Computed values

α-Al2O3 (space group R-3c), interstitial W, net spin 1 μB at charge -1 and 0 μB at charge -2 by HISS (remark: one charge is never the lowest (negative U); such barriers missed their lab check, and real ones can be far lower) => E$_{b}$,n (classical, CC diagram, q = -1 before capture) 0.11 eV, Marcus barrier for electron capture in charge state -1 0.10 eV
HF surface species on a Ni$_{2}$Al$_{3}$(10$\bar{1}$1) slab with aluminum termination by r2SCAN+rVV10//rev-vdW-DF2 (remark: the same calculation in rev-vdW-DF2 missed its lab check) => adsorbate binding energy (negative = attractive) -0.45 eV
Si$_{0.5}$Ge$_{0.5}$ biaxially strained to match the underlying Si(001) substrate, Ge atom (bonded to 3 Si at 2.41 to 2.46 Å; 3.5 Å from the defect's centre; 0.5 Å into the Si0.5Ge0.5 from the interface) at a Si vacancy (charge -2; 2.0 Å into the Si from the interface) in a stack by PBEsol ΔSCF on HSE06 geometries (remark: atoms' shifts narrowly missed their lab check; one small model of the interface) => Ge 2p XPS chemical shift relative to the average binding energy inside defect-free Si$_{0.5}$Ge$_{0.5}$ -0.92 eV, initial-state (IS) core-level shift ΔE$_{IS}$ of Ge 2p, with the mean binding energy inside the defect-free Si$_{0.5}$Ge$_{0.5}$ taken as zero -0.85 eV, core-hole relaxation part of the Ge 2p chemical shift with respect to the mean line inside the defect-free Si$_{0.5}$Ge$_{0.5}$ -0.07 eV
amorphous Ga2O3, O atom (bonded to 3 Ga; 3.85 Å from the defect) at an O vacancy holding one H (charge -1; as H on metal; the missing O was bonded to 3 Ga; nearest metals Ga at 1.7 Å, Ga at 1.7 Å, Ga at 2.0 Å, Ga at 3.3 Å and Ga at 3.3 Å) by HSE06 on r2SCAN geometries (remark: such values missed their lab check; a learned potential made the glass; metals trap two of the electrons) => ¹⁷O quadrupole coupling C_Q (eQV_zz/h) 5.48 MHz